fluorinated α-Al2O3(0001), with 15.3 F per nm², reaction Al* + 3 F* + 2 PMe3(g) → Al vacancy + AlF3(PMe3)2(g) at a top Al atom (originally bonded to 3 O and 3 F), 1.37 nm² cell / rev-vdW-DF2//r2SCAN+rVV10 (remark: not checked against measurements) / overall reaction energy per removed atom: 1.94 eV
α-AlF3(01-12) carrying one AlF3 adspecies, reaction Al* + 3 F* + 2 Al(CH3)3(g) → 3 AlF(CH3)2(g) at the added Al atom (originally bonded to 5 F), cell area 1.92 nm² / rev-vdW-DF2//r2SCAN+rVV10 (remark: r2SCAN+rVV10 missed its lab check on which materials etch) / overall reaction energy per removed atom: 2.28 eV